Computed values

Within DFT (r2SCAN), tetragonal CuMgRh2 (P4/mmm, #123) is found to have a nearest neighbours (Mg–Rh) of 2.60 Å and a nearest neighbours (Rh–Cu) of 2.60 Å.
Within r²SCAN+U, Li3Mg2UO6 (C2/m) is found to have a sizes of spin moments (with spin-orbit coupling, U) of 0.82 μB and a net spin moment (with spin-orbit coupling) of 0.95 μB per formula unit.
Within DFT (r2SCAN), orthorhombic BiCa5 (Cmmm, #65) is found to have an interband ε2 (3 eV) of 9.4 and an interband ε2 (5 eV) of 3.3.
Within DFT (r2SCAN), Y2NiRh4As3 (P-4m2) is found to have a nearest neighbours (Rh–As) of 2.35 Å, a nearest neighbours (Ni–Rh) of 2.42 Å and a nearest neighbours (Y–Rh) of 3.13 Å.
Within DFT (r2SCAN), orthorhombic Au3CuLa4 (Pmm2, #25) is found to have a width of hyperbolic range of 0.00 eV and a mean interband ε2 from 800 to 2500 nm of 39.
Within DFT (r2SCAN), orthorhombic La2Pt2Si (Immm, #71) is found to have a wavelength (dip in reflectance) of 390 nm and a reflectance (dip in reflectance) of 40 %.
rhombohedral N2ScTi (R-3m, #166) was studied in DFT (r2SCAN) (remark: metallic, and in good metals electrons carry most of the heat), where its electronic thermal conductivity by Wiedemann Franz at 300 K equals 48 W/(m K), its bulk over shear modulus equals 1.32, its longitudinal sound speed equals 10.2 km/s, its transverse sound speed equals 6.29 km/s, its mean sound speed equals 6.94 km/s, its Debye temperature equals 950 K and its minimum lattice thermal conductivity equals 2.7 W/(m K).
Within DFT (r2SCAN), YbNiSn (Pnma) is found to have a states at the Fermi level of 1.00 per eV per atom.
tetragonal Ni3Rh2 (I4/mmm, #139) was studied in DFT (r2SCAN), where its magnetisation equals 0.86 T and its spin polarisation at Fermi level equals -58 %.
Within DFT (r2SCAN), tetragonal AmCr2NaO8 (I-4m2, #119) is found to have an electron effective mass of 19.00 electron masses.
rhombohedral ordered Rb0.5Li0.5GaCl4 (R-3, #148) was studied in hybrid DFT (HSE06), where its calculated band gap equals 6.09 eV.
Within DFT (r2SCAN), orthorhombic Mo2Ti (Fmmm, #69) is found to have an absorption of a small sphere in water (400 to 700 nm) of 11 μm²/μm³ and an absorption of a small sphere in water (700 to 1350 nm) of 3.9 μm²/μm³.